Calculated properties

RbKGeSe2S (C2/m) | r2SCAN+rVV10 | mh* (∥ b): 1.2 m₀ | hole effective mass at 12° from the c* axis: 1.9 m₀ | mh* (12° from a): 16 m₀
PbSeBr6 (R-3, no. 148) | r2SCAN+rVV10 | mh* (ab plane): 0.40 m₀ | c-axis hole effective mass: 0.34 m₀
TlTcBr6 (C2/m, no. 12) | r2SCAN+rVV10 | hole mass mh at 3 degrees from [101]: 0.21 m₀ | hole mass mh at 2 degrees from [10−1]: 0.83 m₀ | mh* (∥ b): 12 m₀
C6H4Br2 (P21/c, no. 14) | r2SCAN+rVV10 | hole mass mh at 25 degrees from [101]: 1.7 m₀ | mh* (∥ b): 9.6 m₀ | mh* (32° from a): 14 m₀
CsKTeF6 (P3) | DFT (r2SCAN) | c-axis hole effective mass: 7.2 m₀
BiInTeO6 (P-31c, no. 163) | DFT (r2SCAN) | mh* (ab plane): 0.81 m₀ | c-axis hole effective mass: 0.64 m₀
Rb4SeS (R-3m) | r2SCAN+rVV10 | mh* (ab plane): 6.1 m₀ | c-axis hole effective mass: 7.2 m₀
Cs6Au2H3Cl (C2/m, no. 12) | r2SCAN+rVV10 | mh* (∥ b): 0.87 m₀ | hole effective mass at 5° from the c* axis: 0.94 m₀ | mh* (5° from a): 1.4 m₀
NaV4O10 (P-1, no. 2) | r2SCAN+U | mh* (2° from a): 12 m₀ | hole effective mass at 10° from the normal to the ac plane: 28 m₀
Cs2SrH2F2 (I4/mmm, no. 139) | r2SCAN+rVV10 | mh* (ab plane): 1.2 m₀ | c-axis hole effective mass: 48 m₀
Fr3PaF8 (I4/mmm, no. 139) | DFT (r2SCAN) | mh* (ab plane): 18 m₀
C14H18O3 (P1, no. 1) | r2SCAN+rVV10 | effective hole mass along a direction 9 degrees from the crystallographic b axis: 23 m₀
KB21H18 (C2, no. 5) | DFT (r2SCAN) | mh* (∥ b): 11 m₀ | m*h,a: 18 m₀
RbK2PaF8 (I-4m2, no. 119) | DFT (r2SCAN) | mh* (ab plane): 12 m₀
Na2LiBO3 (C2, no. 5) | DFT (r2SCAN) | effective hole mass along a direction tilted 12° from the c axis: 8.2 m₀ | hole mass 12° off the bc-plane normal: 11 m₀ | mh* (∥ b): 11 m₀
BiInCl4 (C2/c, no. 15) | r2SCAN+rVV10 | hole mass 8° off the bc-plane normal: 0.75 m₀ | effective hole mass along a direction tilted 8° from the c axis: 2.8 m₀ | mh* (∥ b): 3.3 m₀
KTmS2 (R-3m) | DFT (r2SCAN) | mh* (ab plane): 0.61 m₀ | c-axis hole effective mass: 4.3 m₀
C14H9IN4O2 (P21, no. 4) | r2SCAN+rVV10 | mh* (∥ b): 1.2 m₀ | hole mass mh at 9 degrees from [10−1]: 4.3 m₀ | hole mass mh at 28 degrees from [101]: 7.6 m₀
Cs2HfI5Cl (I4mm, no. 107) | r2SCAN+rVV10 | mh* (ab plane): 1.4 m₀ | c-axis hole effective mass: 0.80 m₀
CsCeReN4 (P21/m, no. 11) | DFT (r2SCAN) | m*h,a: 3.0 m₀ | mh* (∥ b): 4.6 m₀ | hole effective mass perpendicular to the ab plane: 9.9 m₀
C6H16N6O10Zn (C2/c, no. 15) | r2SCAN+rVV10 | effective hole mass along a direction tilted 3° from the c axis: 23 m₀ | mh* (∥ b): 40 m₀
Ba2GaSbS5 (Cmc21, no. 36) | r2SCAN+rVV10 | m*h,a: 0.58 m₀ | c-axis hole effective mass: 1.1 m₀ | mh* (∥ b): 6.7 m₀
InGa2Sb3 (Cc, no. 9) | r2SCAN+rVV10 | hole effective mass at 2° from the c* axis: 0.24 m₀ | mh* (2° from a): 0.33 m₀ | mh* (∥ b): 0.37 m₀
Ca5Te3O14 (Cmce, no. 64) | DFT (r2SCAN) | m*h,a: 2.1 m₀ | mh* (∥ b): 2.7 m₀ | c-axis hole effective mass: 42 m₀